DFT results

| Crystal | Space group | Theory | Enthalpy of formation [eV/atom] | lab value |
|---|---|---|---|---|
| tetragonal CdHgMg2Te4 | I-4 | r²SCAN+rVV10 | -0.67 | - |
| BaCuGaP2 | Cccm | r2SCAN meta-GGA | -0.74 | - |
| orthorhombic MoTiCuS4 | Imma | r2SCAN meta-GGA | -1.02 | - |
| rhombohedral AlLaO3 | R-3 | r2SCAN meta-GGA | -3.31 | AlLaO3 (perovskite, R-3c): formation enthalpy = -1801.6 kJ/mol, or -3.7345 eV/atom (298 K) |